DFT results

rev-vdW-DF2 predicts that solid Sc(C5Me5)(C4H14NSi2)2 (C4H14NSi2 has SMILES C[SiH](C)[N-][SiH](C)C) (type: molecular crystal, space group: P-1, Z (primitive): 2, model: ordered (actual crystal disordered)) has a crystal density of 1.132 g cm⁻³.
r²SCAN+rVV10 predicts that the polar Pca2₁ phase of HfO₂ with 6.25 cat.% Y and compensating vacancies on 1.56% of O sites ((111) thin film under -1% biaxial strain, one quasirandom Hf₃₀Y₂O₆₃ supercell) has a calculated density of 10.244 g cm⁻³ and an ω_eff of the polar phonons of 313 cm⁻¹.
rev-vdW-DF2 gives solid Zr(C11H19O4)2(NEt2)2 (C11H19O4 has SMILES CC(C)(C)OC(=O)C=C([O-])OC(C)(C)C) (molecular crystal, SG P-1, 4 f.u./primitive cell, hypothetical packing from the Hf analog, disordered structure modeled as ordered) a crystal density of 1.223 g cm⁻³.
r²SCAN+rVV10 gives Hf₀.₅Zr₀.₅O₂ in the tetragonal P42/nmc structure with La replacing 12.5% of the cations, charge-balanced by vacancies on 3.12% of the O sites (film constrained in plane to the (001) net of the polar phase, biaxially strained by 0%, own lowest-energy orientation, alloy modeled by one Hf₁₄Zr₁₄La₄O₆₂ SQS) (remark: the tetragonal cell is distorted, and is tetragonal only on average) a calculated density of 7.936 g cm⁻³ and an ω_eff of the polar phonons of 255 cm⁻¹.
r²SCAN+rVV10 predicts that wurtzite Ga₀.₇₅Sc₀.₂₅N with 12.5% Gd on the cation sublattice (no applied stress, one SQS realization with cell contents Ga₃₀Sc₁₂Gd₆N₄₈) has a calculated density of 5.751 g cm⁻³, an ω_eff,⊥ of the polar phonons (⊥ c) of 509 cm⁻¹ and an effective polar-mode frequency along the c-axis of 419 cm⁻¹.
rev-vdW-DF2 predicts that solid Y(C5HMe4)3 (C5HMe4 has SMILES Cc1c(C)c(C)[cH-]c1C) (2 formula units per primitive cell of the R-3 molecular crystal) has a crystal density of 1.336 g cm⁻³, a lattice constant a of 15.373 Å, a lattice constant c of 16.489 Å and a lowest non-acoustic phonon frequency at the Gamma point of 34 cm⁻¹.
r²SCAN+rVV10 gives wurtzite Al₀.₈₃Sc₀.₁₇N with 12.5% Y on the cation sublattice (no applied stress, one SQS realization with cell contents Al₃₄Sc₈Y₆N₄₈) a calculated density of 3.657 g cm⁻³, an ω_eff,⊥ of the polar phonons (⊥ c) of 589 cm⁻¹ and an effective polar-mode frequency along the c-axis of 487 cm⁻¹.
r²SCAN+rVV10 gives wurtzite ZnO with Li on 16.7% of the cation sites and In on 16.7% of the cation sites (stress-free, one quasi-random Zn32Li8In8O48 cell) a calculated density of 5.537 g cm⁻³, an ω_eff,⊥ of the polar phonons (⊥ c) of 362 cm⁻¹ and an effective polar-mode frequency along the c-axis of 304 cm⁻¹.
r²SCAN+rVV10 predicts that wurtzite GaN with Be on 4.17% of the cation sites and Sn on 4.17% of the cation sites (stress-free, one quasi-random Ga44Be2Sn2N48 cell) has a calculated density of 6.120 g cm⁻³, an ω_eff,⊥ of the polar phonons (⊥ c) of 552 cm⁻¹ and an effective polar-mode frequency along the c-axis of 530 cm⁻¹.
r²SCAN+rVV10 predicts that tetragonal (P42/nmc) ZrO2 with Sc on 6.25% of the cation sites and compensating vacancies on 1.56% of the O sites (stress-free, one quasi-random Zr30Sc2O63 cell) has a calculated density of 5.961 g cm⁻³ and an ω_eff of the polar phonons of 220 cm⁻¹.
rev-vdW-DF2 gives solid Mg(C₇H₁₇N)(C₅H₅)₂ (SMILES of C₇H₁₇N: CC(C)C(N)C(C)C) (4 formula units per primitive cell of the C2/c molecular crystal) a crystal density of 1.114 g cm⁻³ and a length of the crystallographic unique axis of 9.781 Å.
DFT (PBEsol) predicts that random vacancies on the Al sublattice of Al₃Nb (space group I4/mmm, #139) (D0₂₂ structure, 3.1 defects per 100 lattice sites, i.e. 4% of the Al sublattice) has a theoretical density of 4.53 g cm⁻³ and a volume change relative to the perfect crystal with the same number of lattice sites (uncertainty at least 0.5 percentage points) of -0.4 %.
r²SCAN+rVV10 predicts that HfO₂ in the tetragonal P42/nmc structure with Ca replacing 3.12% of the cations, charge-balanced by vacancies on 1.56% of the O sites (film constrained in plane to the (111) net of the polar phase, biaxially strained by -3%, own lowest-energy orientation, alloy modeled by one Hf₃₁CaO₆₃ SQS) (remark: the tetragonal cell is distorted, and is tetragonal only on average) has a calculated density of 10.063 g cm⁻³ and an ω_eff of the polar phonons of 278 cm⁻¹.
r²SCAN+rVV10 predicts that monoclinic (P21/c) HfO2 with Mg on 3.12% of the cation sites and compensating vacancies on 1.56% of the O sites (stress-free, one quasi-random Hf31MgO63 cell) has a calculated density of 9.955 g cm⁻³ and an ω_eff of the polar phonons of 346 cm⁻¹.
r²SCAN+rVV10 gives wurtzite Al₀.₆₇Sc₀.₃₃N with 8.33% In on the cation sublattice (no applied stress, one SQS realization with cell contents Al₂₈Sc₁₆In₄N₄₈) a calculated density of 3.788 g cm⁻³, an ω_eff,⊥ of the polar phonons (⊥ c) of 593 cm⁻¹ and an effective polar-mode frequency along the c-axis of 486 cm⁻¹.
rev-vdW-DF2 gives solid Hf(C12H26N2O2)(OiPr)2 (C12H26N2O2 has SMILES CN(CCN(C)CC(C)(C)[O-])CC(C)(C)[O-]) (molecular solid in P-1, primitive cell of 2 formula units, assumed to pack like the corresponding titanium compound) a crystal density of 1.543 g cm⁻³.